DFT results

We ran r²SCAN+rVV10 on a free-standing (111) slab of polar orthorhombic (Pca21) Hf0.5Zr0.5O2 with 10 cation layers (polar axis c, Hf and Zr in alternate planes, with 4 H2O taken up on each face and 1 × (H⁺ taken off on the positive face and H⁺ added on the negative face) per 45 Å² cell) (remark: not checked against measurements) and found that its mean bond length in cation layer 1 (counted from the polarization's positive face) is 2.163 Å, its mean bond length in cation layer 2 (counted from the polarization's positive face) is 2.142 Å, its mean bond length in cation layer 3 (counted from the polarization's positive face) is 2.140 Å, its mean bond length in cation layer 4 (counted from the polarization's positive face) is 2.140 Å, its mean bond length in cation layer 5 (counted from the polarization's positive face) is 2.140 Å and its mean bond length in cation layer 6 (counted from the polarization's positive face) is 2.140 Å. When a free-standing (001) slab of polar orthorhombic (Pca21) HfO2 with 4 cation layers (polar axis c, 1×2 cell, with 1 × (O²⁻ added on the positive face and O²⁻ taken off on the negative face) per 52 Å² cell) is calculated with r²SCAN+rVV10 (remark: not checked against measurements; it may have no barrier to the lower form; only metastable), the mean bond length in cation layer 1 (counted from the polarization's positive face) is 2.033 Å, the mean bond length in cation layer 2 (counted from the polarization's positive face) is 2.127 Å, the mean bond length in cation layer 3 (counted from the polarization's positive face) is 2.139 Å and the mean bond length in cation layer 4 (counted from the polarization's positive face) is 2.069 Å. When a free-standing (0001) film of 10 cation layers cut from wurtzite (P63mc) ZnO (2×2 cell, with 2 × (OH⁻ added on the positive face and H⁺ added on the negative face) per 36 Å² cell) is calculated with r²SCAN+rVV10 (remark: not checked against measurements), the mean bond length in cation layer 1 (counted from the polarization's positive face) is 2.029 Å, the mean bond length in cation layer 2 (counted from the polarization's positive face) is 1.974 Å, the mean bond length in cation layer 3 (counted from the polarization's positive face) is 1.971 Å, the mean bond length in cation layer 4 (counted from the polarization's positive face) is 1.970 Å, the mean bond length in cation layer 5 (counted from the polarization's positive face) is 1.971 Å and the mean bond length in cation layer 6 (counted from the polarization's positive face) is 1.970 Å.